Simulation summary

| Crystal | System | Theory | Remark | Result |
|---|---|---|---|---|
| gaseous VOF3 | name: trifluorooxovanadium | G0W0@ωB97X-D3(BJ)//ωB97X-D3(BJ) | not checked against measurements | IE of occupied level 7, numbered from the top with degenerate levels merged 17.4 eV; IE of occupied level 8, numbered from the top with degenerate levels merged 30.2 eV; IE of occupied level 9, numbered from the top with degenerate levels merged 37.0 eV |
| a-InGaO (In:Ga = 1:1) | O atom (bonded to 2 In and 1 Ga; 2.88 Å from the defect) at an O vacancy (charge 0; the missing O was bonded to 1 In and 2 Ga; nearest metals Ga at 1.4 Å, In at 1.9 Å, Ga at 2.2 Å, In at 3.6 Å and Ga at 3.7 Å) | HSE06 on r2SCAN geometries | such values missed their lab check; a learned potential made the glass | ¹⁷O quadrupolar coupling constant C_Q 5.95 MHz |
| bare r-TiO2(110) (rutile phase) | O atom (in OH; bonded to H, and to Ti of the surface) of the adsorbed product of the step H2O → OH* + H* (H2O dissociates at a bond to H), θ = 0.87 nm⁻² | r2SCAN+rVV10 | the product may have lower forms | internuclear distance of the oxygen-hydrogen bond 0.96 Å; adsorbate–surface O–Ti bond length 1.81 Å; vertical distance above the highest heavy atom of the adsorbate-free surface 0.8 Å |
| pristine W(110) after an uptake of 14.2 H atoms nm⁻² | recoil ejection of H from the surface, 3.294 eV primary knock-on atom H in the topmost position, 3 H–W bonds to the slab, directed along the normal toward vacuum, 0.85 nm² cell, 0 K, one simulation | r2SCAN molecular dynamics | - | restoring force F acting on the recoiling H atom at 2.21 fs 1.85 eV/Å; restoring force F acting on the recoiling H atom at 4.81 fs 2.06 eV/Å; restoring force F acting on the recoiling H atom at 8.37 fs 1.63 eV/Å; restoring force F acting on the recoiling H atom at 13.57 fs 0.49 eV/Å; restoring force F acting on the recoiling H atom at 20.56 fs 0.21 eV/Å |
| amorphous InGaZnO_x (In/Ga/Zn molar ratio 3/1/2) | O atom (bonded to 1 In and 2 Ga; 3.16 Å from the defect) at an O vacancy holding two H (charge 0; as two H on metals; the missing O was bonded to 1 In and 2 Zn; nearest metals Zn at 2.0 Å, In at 2.0 Å, Zn at 2.3 Å, In at 3.2 Å and Ga at 3.5 Å) | LAK on r2SCAN geometries | such values missed their lab check; a learned potential made the glass | ¹⁷O quadrupolar coupling constant C_Q 4.78 MHz |
| CF/monoclinic ZrO2(-111) adsorption system, bare surface | coverage 0.75 per nm², reacted: split into C (on O and Zr) and F (on Zr), 1 C-F bond opened | r2SCAN+rVV10 | not checked against measurements; other products may be lower | reactive adsorption energy from the gas (negative if exothermic) -4.04 eV |
| gallium nitride (GaN) | iron-on-gallium substitution adjacent to an interstitial beryllium atom, charge +1, Cs symmetry, local vibrational mode: the 6th highest of 7, mostly of atoms other than the defect's Be, in a phonon gap | r2SCAN | - | mode kinetic energy fraction on N at 1.64 Å from the defect Be atom (higher value of 2 such neighbors) 0.40; proportion of the vibrational mode's kinetic energy carried by an N neighbour 1.64 Å away from the Be of the defect (lesser share of 2 such neighbours) 0.39; mode kinetic energy fraction on the defect Be 0.05; mode KE fraction on one Ga (2.27 Å from defect Be) 0.04; mode KE fraction on one Ga (2.28 Å from defect Be) 0.04 |
| amorphous-phase Ga2O3 | Ga atom (bonded to 4 O at 1.78 to 1.93 Å), melt-quench model no. 7, without defects | r2SCAN | such values missed their lab check; a learned potential made the glass | gallium-71 quadrupolar coupling C_Q 24.8 MHz; quadrupolar asymmetry parameter ηQ 0.88 |